Simulation summary

Q: What does r²SCAN+rVV10 give for La,Ga-codoped m-ZrO2 (P21/c), 3.12% La and 3.12% Ga per cation site, compensating V_O on 1.56% of O sites (stress-free, Zr30LaGaO63 SQS supercell, one configuration) (remark: not checked against measurements)?
A: The energy relative to the polar orthorhombic Pca2_1 phase is -16.3 meV per formula unit.

Q: What does RPBE//rev-vdW-DF2 give for the reaction (Cp)* → cyclo[CCHCHCHCH]* + H* on Rh(111) precovered with 3.0 I per nm² (surface cell area 1.01 nm²)?
A: The activation energy from the adsorbed reactant is 1.30 eV, the ETS − E(separately adsorbed products) is 0.52 eV and the ΔEa,app (covered − clean), with gas-phase reference states is 0.39 eV.

Q: What does ωB97M-V/SMD//B3LYP-D4 give for the aqueous oxidation of the Si-Si bond of SiF-Si across the dimer of a nine-atom cage cut from Si(100) and capped with H (a cluster model of silicon) by peracetic acid (3 further explicit waters, etchant at 1 mol/L, multistep oxidation) (remark: this method missed its lab check)?
A: The electronic energy of the reactant complex relative to the isolated reactants is -32.8 kJ/mol, the electronic energy of TS1 (Si–O bond formation and H transfer) relative to the separated reactants is 13.9 kJ/mol, the electronic energy of INT (adduct) relative to infinitely separated reactants is 1.4 kJ/mol, the electronic energy of the second transition state relative to the separated reactants (Si-O forms, Si-Si breaks, O-O breaks and 2 H transfers) is 15.1 kJ/mol and the electronic energy ΔE of the product complex referenced to the free reactants is -551.9 kJ/mol.

Task: estimate the HSE06 ΔSCF on r²SCAN+rVV10 geometries result for a surface O atom (bonded to Zr, and to Zr of the adsorbate; accepting an H bond from O; 0.3 Å above the adsorbate-free surface's top heavy atom) beside the adsorbed product of the step O-H* + ZrCp(NMe2)3 → O-Zr(C5H5)(NMe2)2* + HNMe2 on hydroxylated monoclinic ZrO2(-111) surface (4.5 bridging OH/nm²) (adsorbed at a surface density of 0.75 × 10¹⁴ per cm²) (remark: its lab check passed, but had no case like this; the product may have lower forms).
Answer: binding energy Eb of the oxygen 1s level with respect to the vacuum level of the surface without adsorbates (calibrated to one measured line) 534.16 eV and O 1s core-level shift with respect to the substrate line -0.48 eV

Task: estimate the r²SCAN+rVV10 result for a gain peak (mostly the symmetric C-H stretch of CH3 bonded to N) in the infrared difference spectrum (after less before, reacting groups only, field normal to the surface, 20 cm-1 line width) of the step O-H* + HfCp(NMe2)3 → O-Hf(C5H5)(NMe2)2* + HNMe2 on α-cristobalite SiO2(101) with 4.9 single silanols per nm² (1.6 nm² cell) (remark: such values missed their lab check in r2SCAN+rVV10; the product may have lower forms).
Answer: harmonic frequency 2951 1/cm

Q: What does ωB97M-V//ωB97X-D3(BJ) give for gaseous Ag(allyl) (name: (allyl)silver)?
A: The ΔE_relax (cation, neutral geometry → cation geometry) is -0.43 eV and the energy of the optimised anion relative to the vertically formed anion is -0.08 eV.

Q: What does transition-state theory on rev-vdW-DF2//r²SCAN+rVV10 give for methoxo(methyl)bis(methylcyclopentadienyl)hafnium adsorbed on a full inhibitor layer of aniline (bound by aniline → C6H6N* + ½ H2; 1.9 per nm²) on Ru(0001) (clean surface) (in-plane cell area 1.57 nm², pressure of the gas 10 Pa) (remark: not checked against measurements; with estimated vibrations)?
A: The log10 of the fractional coverage of physisorbed or chemisorbed intact molecules in equilibrium with the gas at 250 °C, not counting reactions is -7.1.

Q: What does PBE0-D3(BJ)//ωB97X-D3(BJ) give for the formation of MoH(NH2)I4 from MoI4 and NH3 by gas-phase oxidative addition (remark: the same calculation in ωB97M-V missed its lab check on transition metals' reaction enthalpies)?
A: The enthalpy of reaction at 298 K is 87.3 kJ/mol.